Simulation summary

[RPBE//r2SCAN+rVV10] fluorinated hexagonal wurtzite (P6_3mc) ZnO(10-10) with 11.9 F/nm², ligand transfer F* + SiBr(CH3)3 → Br* + SiF(CH3)3, which hands Br to a top Zn atom (originally bonded to 4 F and 1 O), surface unit cell of 1.34 nm² (remark: not checked against measurements; the surface is metastable, as it has a lower form): adsorption energy before reaction (negative if bound) = -0.18 eV, reaction energy (from the separated reactants to the separated products) = -0.92 eV, reaction energy (from the separated reactants to the adsorbed products, before desorption) = 0.25 eV, desorption energy of the gaseous product = -1.17 eV
[optB88-vdW//rev-vdW-DF2] N2H4(ads) → NH2NH(ads) + H(ads) on Ru(10-15) at an O precoverage of 8.9 nm⁻², 1.35 nm² surface supercell (remark: the same calculation in rev-vdW-DF2 missed its lab check on clean surfaces' barriers; the layer rearranges into a higher form than its reference, and a lower one may exist; the search may have missed a lower arrangement of the layer): activation barrier from the adsorbed reactant = 1.43 eV, reverse activation barrier from the separately adsorbed products = 0.74 eV, energy of the transition state less that on the clean surface, both relative to the gas = 0.48 eV
[rev-vdW-DF2] a-SiO2 (4.1 OH/nm²), band of the Si-O stretch of OH bonded to Si (the higher in wavenumber of 2 such; 2 modes per cell) at the reacting site before the step O-H* + O-Hf(C5H5)(NMe2)2* → (O)2Hf(C5H5)(NMe2)* + HNMe2 (earlier: HfCp(NMe2)3 binds at O-H and loses NMe2 as HNMe2), 1.5 nm² supercell (remark: not checked against measurements; one small patch, and a learned potential made the glass): infrared intensity (per cell, field normal to the surface) = 300 km/mol
[DFT-r2SCAN] Cu substituting for Al at the coincidence interface of RuAl(110) with Si-terminated 3C-SiC(111), most stable site, one solute atom per 1.64 nm², matched at 13:20 surface cells, rotated by 16.1°, SiC strained by 0.8% and -1.3% (remark: an idealized interface, with no sites tried inside the SiC; the host has moments that may be an artifact): shortest Cu-Si distance from the solute = 2.30 Å, shortest Cu-Ru distance from the solute = 2.50 Å, shortest Cu-Al distance from the solute = 2.88 Å, Bader charge of the Cu solute = -0.22 e, Hirshfeld magnetic moment of the Cu solute = 0.00 μB, Voronoi volume of the Cu solute = 13.5 Å³
[optB86b-vdW on r2SCAN geometries] Pd2Si (P-62m), Sb on Si's site, the lowest of the inequivalent sites (remark: not checked against measurements): solution energy (against bulk Sb and bulk Si) = 0.82 eV
[r2SCAN+rVV10//rev-vdW-DF2] reaction Rh(CH2CHCH2)(CO)2* → Rh(CO)2* + CH2CHCH2* on Si-terminated MnP-type RhSi(011) (axes b < a < c) precovered with 7.6 CH3 per nm², 1.58 nm² surface supercell (remark: the same calculation in rev-vdW-DF2 missed its lab check on clean surfaces' barriers; the saddle has no imaginary mode on a rigid slab; the layer rearranges into a higher form than its reference, and a lower one may exist; the search may have missed a lower arrangement of the layer): energy of the transition state relative to the gas-phase reactant = -0.75 eV, energy of the transition state less that on the clean surface, both relative to the gas = 2.24 eV
[transition-state theory on RPBE//r2SCAN+rVV10] otherwise unpassivated GaAs(110) surface, reaction SH* → S* + H* (decomposition of an adsorbed fragment; the group's H moves to a surface As atom that is bonded to its site) at two bonded surface atoms (Ga-SH and As-H), surface cell area 1.35 nm² (remark: r2SCAN+rVV10 missed its lab check on barriers): log10 of the rate constant of crossing the barrier in s⁻¹ (400 °C) = -0.9, log10 of the rate constant of crossing the barrier in s⁻¹ (550 °C) = 1.5, log10 of the rate constant of crossing the barrier in s⁻¹ (700 °C) = 3.3
[r2SCAN + one-dimensional multiphonon theory with HSE06 coupling] CaF2 (Fm-3m, No. 225), H interstitial, net magnetization 1 μB (q = 0), 0 μB (q = -1) (remark: one charge is never the lowest (negative U); such values missed their lab check badly, and real capture can be far faster): direct multiphonon capture cross-section at 300 K (electron capture at charge 0) = 6.9e-17 cm²
[LC-ωPBE-D3(BJ)/SMD//B3LYP-D4] Si–O bond cleavage by HF in the low-k organosilicate cluster model Si(CH3)(OH)2-OSiH3 in aqueous solution, associative pathway, 4 additional explicit waters, etchant concentration 1 mol/L (remark: this method missed its lab check): Gibbs energy of the reactant complex relative to the separated reactants (25 °C) = 21.0 kJ/mol, Gibbs energy of the first transition state relative to the separated reactants (Si-F forms, 25 °C) = 71.2 kJ/mol, Gibbs energy of the first intermediate relative to the separated reactants (adduct, 25 °C) = 60.2 kJ/mol, Gibbs energy of the second intermediate relative to the separated reactants (adduct, 25 °C) = 53.3 kJ/mol, Gibbs energy of the product complex relative to the separated reactants (25 °C) = 16.6 kJ/mol
[RPBE//rev-vdW-DF2] N2H4(ads) → NH2NH(ads) + H(ads) on the Ir(100) surface: activation barrier from the adsorbed reactant = 0.70 eV, energy of the transition state relative to the gas-phase reactant = -0.33 eV
[binary-encounter-Bethe (BEB) theory on G0W0 levels//ωB97X-D3(BJ)] gaseous TaF5, name: tantalum pentafluoride (remark: not checked against measurements): total electron-impact ionization cross section at 500 eV = 5.83 Å², total electron-impact ionization cross section at 1000 eV = 3.74 Å²
[DFT-r2SCAN] diffusion of the pair of substitutional F and a vacancy on N sites along the Σ3 (111)[1-10] symmetric tilt grain boundary in rock-salt TiN (remark: not checked against measurements): segregation energy from the same defect in bulk TiN (negative if bound) = -0.38 eV
[LAK on r2SCAN geometries] amorphous In-Ga-Zn oxide (In:Ga:Zn = 3:1:1), O atom (bonded to 4 In; 3.31 Å from the defect) at an O vacancy holding one H (charge +1; as H on metal; the missing O was bonded to 4 In; nearest metals In at 2.1 Å, In at 2.2 Å, In at 2.6 Å, In at 2.6 Å and In at 3.7 Å) (remark: such values missed their lab check; a learned potential made the glass): quadrupole coupling C_Q of ¹⁷O = -4.32 MHz
[HSE06 ΔSCF on r2SCAN+rVV10 geometries] clean 4H-SiC (11-20), C atom (in CH3; bonded to 3 H, and to Si of the surface) of reacted SiMe3Cl (split into C2H6ClSi (on C and Si) and CH3 (on Si)), surface concentration Γ = 0.93 nm⁻² (remark: its lab check passed, but had no case like this; other products may be lower): core-level C 1s binding energy (from the vacuum level of the adsorbate-free surface, calibrated to one measured line) = 288.79 eV, core-level C 1s binding-energy shift (relative to the substrate's own line) = 0.89 eV
[binary-encounter-Bethe (BEB) theory on G0W0 levels//ωB97X-D3(BJ)] gaseous SiH2Et, name: ethyldihydridosilicon (remark: this method missed its lab check): peak total electron-impact ionization cross section = 10.6 Å²
[rev-vdW-DF2] decomposition of surface-bound SiH2I2 to surface-bound SiHI2 and H on Si-terminated PtSi(011) (b < a < c) bearing an F precoverage of 10.1 per nm², 1.58 nm² surface supercell (remark: this method missed its lab check on clean surfaces' barriers; the surface itself rearranges; the layer rearranges into a lower form than its reference; an adsorbed state may be short-lived; it may split as it lands; the layer has a lower arrangement that the search missed; counts from the reactant's rearranged layer; the top may be too high, as its layer is in a higher form than the reactant's; may include a further rebuilding of the surface): activation barrier from the adsorbed reactant = 0.30 eV
[DFT-r2SCAN] a-In-Zn-O (cation ratio In:Zn = 1:2), hydroxyl's H at an O vacancy holding two H (charge +2) (remark: such values missed their lab check, which had only other elements; a learned potential made the glass): size of the quadrupole coupling C_Q of ²H (mean over 7 sites) = 0.241 MHz, size of the quadrupole coupling C_Q of ²H (lowest of 7 sites) = 0.187 MHz, size of the quadrupole coupling C_Q of ²H (highest of 7 sites) = 0.296 MHz, scatter (1σ) of the size of the quadrupole coupling C_Q of ²H (over 7 sites) = 0.043 MHz
[DD-r2SCAN] monoclinic HfO2, complex formed by an Y atom occupying a Hf lattice site and an O monovacancy, on O bonded to 3 Hf at 2.08 Å on average, magnetization 1 μB per cell at charge 0 and 0 μB per cell at charge -1 (remark: the host also self-traps holes; such values missed their lab check): vertical emission energy if radiative (hole capture at charge -1) = 4.08 eV, vertical photoionization energy (hole release from charge 0) = 5.97 eV
[ωB97M-V/C-PCM//B3LYP-D4] aqueous reaction C6H5F3Si (SMILES F[Si](F)(F)c1ccccc1) + H2O → SiF3(OH) + C6H6 (SMILES c1ccccc1), non-ionized species at 1 mol·L⁻¹ in pure water, solvent not modeled explicitly (remark: checked against only a few measurements): Gibbs energy of reaction at 25 °C = -105.0 kJ/mol
[DFT-HSE06] β-Si3N4, complex formed by a Ti atom occupying a Si lattice site and a H interstitial, most stable geometry for each charge state (remark: the supercell may bias an open shell's anisotropy; not checked against measurements): change in formation energy at a hydrostatic volume change of -1.5% (charge 0) = 248 meV, change in formation energy at a hydrostatic volume change of +1.5% (charge 0) = -248 meV, change in formation energy at -2% biaxial strain in the (001) plane (charge 0) = 371 meV, change in formation energy at +2% biaxial strain in the (001) plane (charge 0) = -431 meV, change in formation energy at -1% strain under uniaxial stress along [100] in the most favourable orientation (charge 0) = -19 meV, change in formation energy at +1% strain under uniaxial stress along [100] in the most favourable orientation (charge 0) = -131 meV
[r2SCAN+rVV10] Si(100)-(2×1), with one H on each dimer atom, band of the skeletal bend at C bonded to three C and Hf (mixed with the motion of the slab's own bonds; the lower in wavenumber of 2 such; 2 modes per cell) at the reacting site after the step Si-H* + Hf(MeCp)2Me(OMe) → Si-Hf(MeCp)2(OMe)* + CH4, 1.2 nm² cell (remark: not checked against measurements; the product may have lower forms; less sure, as it couples to atoms that were held): infrared intensity (per cell, field normal to the surface) = 0.3 km/mol
[DFT-r2SCAN] IrAl (Pm-3m, No. 221), vacancy-mediated migration of Ag, substitutional on the Al site, paired with V_Al: Bader charge of Ag (at the transition state) = 0.09 e, magnetic moment of Ag (at the transition state) = 0 μB, relaxation volume (at the transition state) = 5.8 Å³, shortest Ag-Ir distance (at the transition state) = 2.44 Å
[DFT-PBEsol] Co2Si (Pnma, No. 62), random distribution of Si on the Co sublattice, defect site fraction 12.0/100 overall, 18% on Co sites, spin-polarized with FM initial guess (remark: a cell changed shape, which a film might not allow): root-mean-square displacement of the atoms from their lattice sites = 0.29 Å, largest principal strain against the perfect crystal at equal volume (in any cell, uncertain by up to 2 points) = 3.0 %
[HSE06 on r2SCAN+rVV10 geometries] wurtzite AlN with Zn on 16.7% of the cation sites and Si on 16.7% of the cation sites, (0001) film at -1% biaxial strain, one quasi-random Al32Zn8Si8N48 cell, lowest unconstrained path found for polarization reversal in 48 formula units: computed band gap (at the transition state) = 3.83 eV
[r2SCAN+rVV10] a free-standing (001) film of 6 cation layers cut from polar orthorhombic (Pca21) Hf0.5Zr0.5O2, polar axis c, Hf and Zr in alternate planes, with 1 HF taken up on each face per 26 Å² cell, faces named by its polarization as cut (remark: not checked against measurements; the film left that phase as it relaxed, and what it became depends on the search; sensitive to the arrangement of H; the k-mesh can miss a band edge): electron affinity (polarization's positive face) = 2.96 eV, electron affinity (polarization's negative face) = 3.33 eV
[HSE06-D3(BJ)//r2SCAN+rVV10] clean Ge(001)-2×1, reaction In (adatom) + Ge (top layer) → In (top layer) + Ge (adatom) (an adatom's exchange into the top layer), 2.56 nm² cell (remark: not checked against measurements): reaction energy = 0.44 eV
[DFT-r2SCAN] amorphous 1:4:1 indium-gallium-zinc oxide, Ga atom (bonded to 4 O at 1.82 to 1.88 Å) (the higher in coupling of 2 such), quenched structure 5, no defects (remark: such values missed their lab check; a learned potential made the glass): quadrupole coupling C_Q of ⁷¹Ga = 10.9 MHz, field-gradient asymmetry η = 0.89
[DFT-r2SCAN] amorphous In2O3, In atom (bonded to 5 O; 2.84 Å from the defect) at interstitial H (charge -1; as a hydroxyl; nearest metals In at 2.5 Å, In at 2.7 Å, In at 2.8 Å, In at 2.9 Å and In at 2.9 Å) (remark: such values missed their lab check, which had only other elements; a learned potential made the glass; it may ionize in a larger cell; metals trap two of the electrons, and in HSE06 such forms are almost never as stable as charge +1; includes a lasting rearrangement of the glass): quadrupole coupling C_Q of ¹¹⁵In = -155 MHz, field-gradient asymmetry η = 0.82
[rev-vdW-DF2//r2SCAN+rVV10] bare α-Al2O3(1-102), etch step *OH + *OH → *O + H2O(g) (H2O forming from OH and a neighbouring OH; once the site has reacted with 2 HF), 1.22 nm² cell (remark: not checked against measurements; the initial surface may have a lower form): reaction energy (to the separated products) = 3.77 eV
[LAK on r2SCAN geometries] ZnTe (F-43m) with N on 6.25% of the Te sites (1.1×10²¹ cm⁻³), periodic array of neutral dopants, at the undoped r2SCAN+rVV10 lattice, no spin-orbit coupling (remark: not checked against measurements): number of free holes per dopant = 1
[DFT-PBEsol] clean Mo(110), band of the C-H stretch of CH3 bonded to N (the lower in wavenumber of 2 such; 2 modes per cell) at the reacting site before the step NMe2* + H* → HNMe2 (earlier: HNMe2 dissociates at a bond to H), 1.1 nm² supercell: mean length of the stretching bonds = 1.120 Å
[PBEsol on HSE06 geometries] zircon-type HfSiO4, Ni atom occupying a Hf lattice site, charge -1, spin 3/2, about Cs symmetry, nucleus: Ni with 6 O at 1.99 to 2.13 Å, part of the defect and with the most spin (remark: not checked against measurements): quadrupole coupling eQVzz/h of ⁶¹Ni = -58.7 MHz